formula  symmetry  system  method  remark  result
CaSi3  I4/mmm  Bi substituting for Si (site 2 of 2), 1 in 48  DFT-r2SCAN  -  a-axis lattice constant 7.270 Å; cell length c 11.40 Å; mean dopant-site bond length (CN = 5) 2.854 Å; atomic volume change ΔΩ/Ω_0 1.679 %
(100)-oriented Ga2BAs3 surface  I-4m2  d_slab = 3.8 Å  DFT-r2SCAN  -  average nearest-neighbor distance 2.201 Å; film thickness t from the outermost nuclear positions 5.061 Å; separation of the closest pair of atoms 1.984 Å
Mg5Rh4Pd  P4/mmm  (110) surface, 4.4 Å film  MS1  doubtful: it includes the strain energy of another functional's geometry  surface energy 1.59 J/m2
In4NAs3  P2_1  In-site Al (site 2 of 4), sublattice concentration 1/16  DFT-r2SCAN  -  a-axis lattice constant 7.098 Å; b 7.055 Å; cell length c 7.157 Å; mean dopant-site bond length (CN = 2) 1.973 Å; atomic volume change ΔΩ/Ω_0 -1.430 %